tetragonal NaTbO2 [I41/amd, No. 141] by r2SCAN meta-GGA => Na phonon band center 215 cm⁻¹, Tb phonon band center 144 cm⁻¹, O phonon band center 377 cm⁻¹